Task: estimate the GGA-PBEsol result for Hg2SiSe4 in I-42m, no. 121 (remark: without LO-TO splitting).
Answer: top zone-centre optical mode 413 cm^-1